Simulation summary

Within GGA-PBEsol, the (010) surface of Cu1 Si4 Ti4 (C2/m) (5.4 Å film) is found to have an E_vac − EF of 4.16 eV.

Within optB88-vdW, a V_La (q = 0) center in La2 Pt3 Sc1 Si4 (P4̄m2) (30-atom cell) is found to have an electronic DOS in a window of about ±0.4 eV centered on the Fermi energy of 0.493 states/eV per atom.

The (001) surface of Sc2O (I41/amd) (12.0 Å film) was studied in HSE, where its computed E_gap equals 0.00 eV.

Within vdW-DF3-opt1, the (010) surface of Co1 S4 Ti2 (C2/m) (6.6 Å film) is found to have an electronic DOS in a window of about ±0.2 eV centered on the Fermi energy of 0.579 states/eV per atom.

Within PET-MAD-S 1.6 (machine-learned potential), a neutral C interstitial in Fe3Sn7 (Im-3m) (40-atom cell, Sn-rich) is found to have a defect formation enthalpy ΔHf of 3.09 eV.

Within GGA-PBEsol, a Cd_Al center (11-fold site) in Al8 Ni6 Zn1 (R3̄) (1 in 16) is found to have an electronic DOS in a window of about ±0.4 eV centered on the Fermi energy of 0.353 states/eV per atom.

Within r²SCAN, a Hg_In center in In1 La1 Ni2 (Pmma) (1 in 8) is found to have a lattice constant a of 5.250 angstrom, a lattice constant b of 4.106 angstrom, a lattice constant c of 7.158 angstrom, a ⟨dNN⟩ (dopant site, 4-fold coordination) of 2.760 angstrom and a change in cell volume per atom of -0.369 %.

Within GGA-PBEsol, the (110) surface of brannerite-type UTi₂O₆ (6.8 Å film) is found to have a maximum site-projected spin moment of 1.456 μB.

A S_Pt (q = 0) center (site 4 of 4) in Pt4 S1 Se5 Te2 (P1) (24-atom cell, from the pure elements) was studied in HSE (remark: doubtful: it includes the strain energy of another functional's geometry), where its defect formation enthalpy ΔHf equals 3.24 eV.

A Se_S center in 2H-NbS₂ (1 in 16) was studied in r2SCAN+D3(BJ), where its lattice constant a equals 3.345 angstrom, its lattice constant c equals 11.96 angstrom, its ⟨dNN⟩ (dopant site, 3-fold coordination) equals 2.617 angstrom and its change in cell volume per atom equals 0.856 %.

Within r²SCAN, a Re_W center (site 1 of 3) in Rh5 W3 (Amm2) (1 in 12) is found to have a ΔE_sub of 0.23 eV.

The (110) surface of Mo3 Nb1 (Fm3̄m) (11.2 Å film) was studied in GGA-PBEsol, where its computed E_gap equals 0.00 eV.